{"formula": "SiO2 on 4H-SiC(11-20)", "case": "Si vacancy with added 2 H (charge -1; spin moment 1 μB; 2.1 Å into the 4H-SiC from the interface; nearest its centre are H at 0.9 Å, H at 0.9 Å and C at 1.8 Å) in a stack", "xc": "PBEsol on HSE06 geometries", "remark": "atoms' shifts narrowly missed their lab check; one small model of the interface", "initial-state C 1s binding energy shift due to the defect, for a single atom 1.8 Å from the defect centre [eV]": -0.84, "initial-state C 1s binding energy shift due to the defect, for a single atom 1.9 Å from the defect centre [eV]": -0.89, "initial-state C 1s binding energy shift due to the defect, for a single atom 2.1 Å from the defect centre [eV]": -1.40, "initial-state C 1s binding energy shift due to the defect, for a single atom 2.3 Å from the defect centre [eV]": -0.47, "initial-state Si 2p binding energy shift due to the defect, for a single atom 2.7 Å from the defect centre [eV]": -0.58, "change in Si 2p binding energy on introducing the defect (initial-state model, 2-atom average at 2.9 Å from the defect centre) [eV]": -0.49}